Crystal & System & Theory & Remark & Result \\
\hline
H/Si(100)-(2×1) with one H at each end of every dimer & reaction Si-H* + Cu(hfac)(vtms) → Si-Cu(vtms)* + Hhfac (ligand exchange on a hydrogen-ended surface; vtms = vinyltrimethylsilane), slab area 1.18 nm² per cell & HSE06-D3(BJ)//r2SCAN+rVV10 & not checked against measurements & adsorption energy before reaction (negative if bound) -0.88 eV; reaction energy (from the separated reactants to the separated products) 0.43 eV; reaction energy (from the separated reactants to the separated products, at the best site found) 0.33 eV; reaction energy (from the separated reactants to the adsorbed products, before desorption) -0.09 eV; desorption energy of the gaseous product 0.52 eV \\
the gas-phase dissociation Co(CO)2(NO)(SMe2)⁺ → Co(CO)2(NO)⁺ + Me2S & - & ωB97M-V//ωB97X-D3(BJ) & not checked against measurements; far from the other functionals; spin-contaminated & dissociation energy at 0 K 1.60 eV \\
wurtzite AlN & $\mathrm{Li_{Al}}$-$\mathrm{Ga_{Al}}$ pair, charge +1, spin 3/2, about Cs symmetry, nucleus: Ga with 4 N at 1.92 to 1.96 Å, part of the defect, 3.8 Å from the atom with the most spin & PBEsol on HSE06 geometries & the isotropic part lacks core polarization & isotropic ⁶⁹Ga hyperfine coupling a -25.5 MHz; axial ⁶⁹Ga hyperfine coupling b (A∥ = a + 2b) 1.25 MHz \\
AlN in the flat-layer P6_3/mmc-type hexagonal structure (planarity imposed), with Mg on 8.33% and Hf on 8.33% of cation sites & epitaxially strained to the (0001) plane of the wurtzite phase at -3% biaxial strain, single Al$_{40}$Mg$_4$Hf$_4$N$_{48}$ SQS & r²SCAN & not checked against measurements & energy relative to the wurtzite film 561.7 meV per formula unit \\